Computed values

compound	space group	theory	density of states at the Fermi energy [per eV per atom]
Sc4Mg	I4/m	r2SCAN meta-GGA	0.87
Hf2V2Rh	I4/mmm	r2SCAN meta-GGA	0.77
Sc4As2TeSe	P2/m	r2SCAN meta-GGA	0.46
BaCaMg2Ge2	P-3m1	r2SCAN meta-GGA	0.094
V4Mo3Sn	P4/mmm	r2SCAN meta-GGA	0.52
Ni6CuB2	Immm	r2SCAN meta-GGA	0.49
Mg2InBi	P21/m	r²SCAN+rVV10	0.28
Na5Au3	I4/mcm	r2SCAN meta-GGA	0.29
Y7In	Fm-3m	r2SCAN meta-GGA	0.62
SrCu6Zn6	Immm	r2SCAN meta-GGA	0.33
Ti3Cu4Si2	P-62m	r2SCAN meta-GGA	0.45
Y3HfAs4	Cmmm	r2SCAN meta-GGA	0.21